| Crystal | Case | Theory | Remark | log₁₀ of the surface reaction rate constant k (s⁻¹) from the adsorbed state at 25 °C | log₁₀ of the surface reaction rate constant k (s⁻¹) from the adsorbed state at 250 °C | log₁₀ of the surface reaction rate constant k (s⁻¹) from the adsorbed state at 600 °C |
|---|---|---|---|---|---|---|
| amorphous SiO2 with 2.1 OSiMe3 and 2.1 OH per nm² | etch step (*O)3Si(OSi(CH3)3) + HF(g) + HF(g) → (*O)2SiF(OSi(CH3)3) + *OH + HF(g) (HF breaking the Si-O back bond, with a second HF as the proton's relay), at the Si that starts bonded to O at 1.60, O at 1.60, O at 1.66 and O at 1.66 Å, whose 1.66 Å bond breaks, 1.45 nm² cell | transition-state theory on RPBE//r²SCAN+rVV10 | r2SCAN+rVV10 missed its lab check on barriers; one patch of a glass that a learned potential made; one site of one small amorphous model; the reference surface relaxed to a lower form | -10.8 | -1.5 | 3.4 |